Simulation summary

orthorhombic InIrBa3 in Pnma, #62, (001) face by the study of adsorption in HSE06+D4 (starting from r2SCAN's structures) -> ΔE_C* (HSE06+D4) 2.40 eV, ΔE_O* (HSE06+D4) -1.25 eV, HSE06-D4 adsorption energy of C relative to that of O 3.654 eV
trigonal CuNi2 in P-3m1, #164, (0001) face by the study of adsorption in HSE06+D4 (starting from r2SCAN's structures) -> ΔE_C* (HSE06+D4) 3.30 eV, CH3 adsorption energy (HSE06+D4) 0.45 eV, difference in adsorption energies (C minus CH3) at the HSE06-D4 level 2.84 eV
tetragonal IrBaGe3 in I4mm, #107, (001) face by the study of adsorption in HSE06+D4 (starting from r2SCAN's structures) -> ΔE_C* (HSE06+D4) 2.98 eV
chalcopyrite SnBeAs2 in I-42d, #122, (110) face by the study of adsorption in HSE06+D4 (starting from r2SCAN+rVV10's structures) -> ΔE_C* (HSE06+D4) 3.84 eV